* SnGe<sub>3</sub>RuP<sub>4</sub> in P1: DFT-PBEsol hole mass (harmonic mean over directions) 1.162 m_e, energy of mixing from Ge4RuP4 and Sn4RuP4 in the P1 structure 29.70 meV/atom